Calculated properties

formula  case  functional  remark  result
bare W(110)  bis(ethylcyclopentadienyl)ruthenium adsorbed on a full inhibitor layer of butanethiol (bound by BuSH → C4H9S* + ½ H2; 6.1 per nm²), 1.48 nm² cell  r²SCAN+rVV10  -  interatomic distance of the closest molecule–inhibitor hydrogen–hydrogen pair 2.20 Å; precursor Ru height relative to the top of the undisturbed layer (highest heavy atom) 4.0 Å; net molecular charge in the adsorbed state (Bader partitioning) 0.00 e
bare TiN(100)  reaction Mo(CO)6 → Mo(CO)5* + CO* at a full inhibitor layer of methanethiol (bound by MeSH → CH3S* + ½ H2; 6.2 per nm²), less one molecule per cell,, 1.78 nm² cell, gas at 10 Pa  transition-state theory on rev-vdW-DF2//r²SCAN+rVV10  not checked against measurements; the product can fall back, so it assumes a further step that takes 1 s; with estimated vibrations  log10(net TOF / s⁻¹) at 150 °C, without competing reactions -22.1; log10(net TOF / s⁻¹) at 250 °C, without competing reactions -20.9; log10(net TOF / s⁻¹) at 350 °C, without competing reactions -20.1
dried amorphous SiO2, with strained, exposed Si and 1.4 free OH per nm²  reaction HfCl4 → HfCl3* + Cl* at a full inhibitor layer of (dimethylamino)trimethylsilane (bound by SiMe3(NMe2) → SiC3H9* + C2H6N*; 0.7 per nm²), 1.45 nm² cell, gas at 10 Pa  transition-state theory on HSE06-D3(BJ)//r²SCAN+rVV10  not checked against measurements; one patch of a glass that a learned potential made; the slab has a lower form; with estimated vibrations  log10 of the forward rate constant from the adsorbed state (s⁻¹) at 250 °C 5.0
bare Si-Co-Si-terminated CoSi2(111) surface  reaction HfCl4 → HfCl3* + Cl* at a full inhibitor layer of butanethiol (bound by BuSH → C4H9S* + H*; 3.6 per nm²), 1.10 nm² cell  rev-vdW-DF2//r²SCAN+rVV10  not checked against measurements; an unconfirmed saddle  transition-state level, with the zero of energy at the separated reactants 0.15 eV; barrier height measured from the adsorbed state 0.52 eV; increase in TS energy caused by the inhibitor, relative to the uninhibited surface, each at its best site 0.95 eV
Si(100)-(2×1), with one H on each dimer atom, carrying the product of MoOCl4 → MoOCl3* + Cl* (opening one of the surface's Si-Si bonds)  reaction MoCl3(μ-O)* + H2 → MoHCl2(μ-O)* + HCl, 1.18 nm² cell  rev-vdW-DF2//r²SCAN+rVV10  not checked against measurements; other bonds change too; the precursor's own reaction is doubtful  reaction energy before product desorption, relative to the separated reactants 0.64 eV; gaseous product desorption energy 0.31 eV
clean Ru(0001)  reaction [C5H14NSi]* + RuCpEt(CO)2 → Et* + [C5H14NSi]Ru(C5H5)(CO)2* (RuCpEt(CO)2 = dicarbonyl(cyclopentadienyl)(ethyl)ruthenium) at a full inhibitor layer of (dimethylamino)trimethylsilane (bound by SiMe3(NMe2) → SiC5H14N* + ½ H2; 1.9 per nm²), 1.57 nm² cell, gas at 10 Pa  transition-state theory on r²SCAN+rVV10  not checked against measurements; from a constrained structure, not a true saddle; with estimated vibrations  log10 of the forward rate constant from the adsorbed state (s⁻¹) at 250 °C -20.8
amorphous HfO2 with 6.7 OH per nm²  reaction O-[C6H12BO2]* + HfCl4 → O-HfCl3* + [C6H12BO2]Cl at a full inhibitor layer of pinacolborane (bound by HBpin + H* → BC6H12O2* + H2; 3.3 per nm²), less one molecule per cell,, 1.19 nm² cell  HSE06-D3(BJ)//r²SCAN+rVV10  not checked against measurements; one patch of a glass that a learned potential made  transition-state level, with the zero of energy at the separated reactants 0.40 eV; barrier height measured from the adsorbed state 1.15 eV; reaction energy before product desorption, relative to the separated reactants 0.18 eV; reaction energy between isolated reactants and isolated products 0.75 eV
amorphous MoO3 with 4.1 × 10¹⁴ OH/cm² (model of Mo native oxide)  reaction C6H11O* + H2 → C6H12O + H* at a full inhibitor layer of 3-hexyne (bound by hexyne + H* → C6H11*; 2.7 per nm²), 1.46 nm² cell  r²SCAN+rVV10  one patch of a glass that a learned potential made  Bader net atomic charge of the reacting Mo at the saddle point 2.73 e; Bader net atomic charge of the reacting O at the saddle point -1.08 e
Mo(110) with a (2×1) array of threefold-coordinated O adatoms at a coverage of 0.5 ML  tricarbonyl(trimethylenemethane)ruthenium adsorbed on a full inhibitor layer of aniline (bound by aniline → C6H6N* + ½ H2; 3.9 per nm²), less one molecule per cell,, 1.82 nm² cell  rev-vdW-DF2//r²SCAN+rVV10  not checked against measurements  molecular adsorption energy (negative if bound) -0.48 eV
NH2/NH-terminated amorphous Si3N4 (4.3 NH2/nm², 4.3 NH/nm²)  reaction N-H* + Ru(EtCp)2 → N-Ru(EtCp)* + EtCpH (Ru(EtCp)2 = bis(ethylcyclopentadienyl)ruthenium) at a full inhibitor layer of 1,2-ethanedithiol (bound by ethanedithiol + NH2* → C2H5S2* + NH3; 3.4 per nm²), 1.16 nm² cell, gas at 10 Pa  transition-state theory on ωB97M-V//r²SCAN+rVV10  not checked against measurements; an unconfirmed saddle; crowded by its periodic images; its edge-sharing tetrahedra may be unusually reactive; one patch of a glass that a learned potential made; the reference layer relaxed to a lower form; the separated products may be too high; the slab has a lower form; with estimated vibrations  log10(net TOF / s⁻¹) at 150 °C, without competing reactions -37.7; log10(net TOF / s⁻¹) at 250 °C, without competing reactions -30.8; log10(net TOF / s⁻¹) at 350 °C, without competing reactions -26.1
amorphous Al2O3 with 7.2×10¹⁴ OH/cm²  reaction O-[C3H9Si]* + InMe3 → O-InMe2* + [C3H9Si]Me (InMe3 = trimethylindium) at a full inhibitor layer of (dimethylamino)trimethylsilane (bound by SiMe3(NMe2) + H* → SiC3H9* + C2H7N; 2.7 per nm²), 1.11 nm² cell  ωB97M-V//r²SCAN+rVV10  not checked against measurements; one patch of a glass that a learned potential made; the slab has a lower form  transition-state level, with the zero of energy at the separated reactants 1.01 eV; barrier height measured from the adsorbed state 1.72 eV; reaction energy before product desorption, relative to the separated reactants -0.20 eV; reaction energy between isolated reactants and isolated products 0.45 eV
amorphous WO3 with 4.1 OH per nm² (a model of tungsten's native oxide), carrying the product of O-H* + Ru(acac)2(CO)2 → O-Ru(acac)(CO)2* + Hacac  reaction Ru(acac)(CO)2* + H2 → RuH(CO)2* + Hacac, 1.46 nm² cell  r²SCAN+rVV10  not checked against measurements; one patch of a glass that a learned potential made; the precursor's own reaction is doubtful  reaction energy before product desorption, relative to the separated reactants 0.11 eV; reaction energy between isolated reactants and isolated products 0.67 eV; gaseous product desorption energy 0.56 eV
bare Cu(100)  reaction [C4H9S]* + Hf(NMe2)4 → NMe2* + [C4H9S]Hf(NMe2)3* (Hf(NMe2)4 = tetrakis(dimethylamido)hafnium) at a full inhibitor layer of butanethiol (bound by BuSH → C4H9S* + ½ H2; 5.9 per nm²), 1.01 nm² cell, gas at 10 Pa  transition-state theory on r²SCAN+rVV10  not checked against measurements; a higher saddle may lie on the way; a surface atom is drawn up, over an unknown barrier; an inhibitor lifts off the surface, over an unknown barrier; from a constrained structure, not a true saddle; includes a rearrangement of the surface; the top may be a constrained point on the way into the layer; with estimated vibrations  Arrhenius activation energy referenced to the adsorbed state at 250 °C 2.96 eV; log10 A (s⁻¹), reaction from the adsorbed state, 250 °C 9.9; log10 of the forward rate constant from the adsorbed state (s⁻¹) at 250 °C -18.7; log10 of the forward rate per site in s⁻¹ at 250 °C, ignoring the reverse reaction -27.9
amorphous Ta2O5 with 4.7 OH per nm², carrying the product of Ru(PhEt)(Et-chd) → RuC8H12* + C8H10* (and then C8H10 leaves to the gas)  reaction Ru(Et-chd)* + H2 → RuH(Et-chd·H)*, 1.27 nm² cell, gas at 10 Pa  transition-state theory on optB88-vdW//r²SCAN+rVV10  not checked against measurements; a barrierless path may exist; a lower path may exist; includes a rearrangement of the surface; one patch of a glass that a learned potential made; the precursor's own reaction is doubtful; the slab has a lower form; with estimated vibrations  log10 of the forward rate constant from the adsorbed state (s⁻¹) at 250 °C 5.7